Computed values

1. Si at the Σ13 (431)[-111] symmetric tilt grain boundary in bcc Mo, substituting for Mo 1.7 Å from the boundary plane, one solute atom per 1.01 nm²: DFT-r2SCAN (remark: this method missed its lab check) segregation energy ΔE_seg from a bulk Mo substitutional site (negative if bound) -0.37 eV